First-principles data

an SnS-type monolayer of GeSe, at -1% biaxial strain, relaxed from a polar start | HSE06 on r²SCAN+rVV10 geometries (remark: not checked against measurements) | in-plane P_2D: 494 pC/m | metal-ion effective charge averaged over its polar off-centering: 4.8 e
monolayer SnTe in the SnS structure, optimized from a polar starting geometry | HSE06 on r²SCAN+rVV10 geometries (remark: not checked against measurements) | in-plane P_2D: 218 pC/m | metal-ion effective charge averaged over its polar off-centering: 6.4 e
ML SnS (SnS structure), -2% zigzag strain, transverse lattice parameter fixed, optimized from a polar starting geometry | HSE06 on r²SCAN+rVV10 geometries (remark: not checked against measurements) | in-plane P_2D: 351 pC/m | metal-ion effective charge averaged over its polar off-centering: 4.4 e